Computed values

| formula | symmetry | case | method | remark | result |
|---|---|---|---|---|---|
| W₂MoSi₆ | C222, no. 21 | -3.6% equibiaxial strain in (010) | LDA | without LO-TO splitting | top zone-centre optical mode 483 cm⁻¹ |
| Zr2Fe2AsI | R3m | - | PBE | - | atomic volume 17.9 A^3/atom |